Computed values

PBE run on Ag₃Sb [Pmmn], Pb on the Ag site (site 1 of 2), x_Pb = 8.33% finished: electronic density of states near the Fermi level (within about 0.4 eV) = 0.300 states/eV per atom
r2SCAN run on CuGaAl [F-43m], neutral Cu-on-Ga antisite, 24-atom cell finished: electronic density of states near the Fermi level (within about 0.4 eV) = 0.278 states/eV per atom
PBEsol run on Mo₃AlC₂ MAX phase, Pb on the Al site, x_Pb = 25% finished: electronic density of states near the Fermi level (within about 0.4 eV) = 0.677 states/eV per atom
AM05 run on Hf₃TiC₂N₂ [P4mm] finished: electronic density of states near the Fermi level (within about 0.4 eV) = 0.233 states/eV per atom
RPBE run on PtSTe [P-3m1], Bi substituting for Te, 1 in 8 finished: electronic density of states near the Fermi level (within about 0.4 eV) = 0.433 states/eV per atom
PW91 run on ordered Zr₀.₅Ti₀.₅N [R-3m] finished: electronic density of states near the Fermi level (within about 0.4 eV) = 0.376 states/eV per atom
LDA run on CuGaO2, sheet finished: electronic density of states near the Fermi level (within about 0.4 eV) = 0.286 states/eV per atom
optB88-vdW run on Zr₂SSe₂Te [P3m1] finished: electronic density of states near the Fermi level (within about 0.4 eV) = 0.457 states/eV per atom